Computed values

crystal; system; method; remark; result
amorphous InGaZnO4 (a-InGaZnO4); "O atom (bonded to 1 In, 1 Ga and 2 Zn; 2.47 Å from the defect) at an O vacancy holding one H (charge -1; as H on metal; the missing O was bonded to 3 In and 1 Zn; nearest metals Zn at 1.7 Å, In at 2.0 Å, In at 2.3 Å, In at 2.3 Å and Zn at 3.0 Å)"; LAK on r2SCAN geometries; "such values missed their lab check; a learned potential made the glass; it may ionize in a larger cell; metals trap two of the electrons, and in HSE06 such forms are almost never as stable as charge +1"; C_Q (e²qQ/h) of ¹⁷O 3.59 MHz
aqueous conversion of [Ga(C4H3O6)(H2O)3] (octahedral, singlet, ligand bound by 1 alcohol O and 2 carboxyl O, protonated at alcohol O) to [Ga(C4H4O6)(OH)(H2O)2] (octahedral, singlet, ligand bound by 1 alcohol OH and 2 carboxyl O, protonated at alcohol O and coordinated alcohol O); "balanced by liquid water; ligand, in any protonation state: L-tartrate"; r2SCAN-D4/SMD//B3LYP-D4 with no outer waters; not checked against measurements; ΔG° at 25 °C 9.1 kJ/mol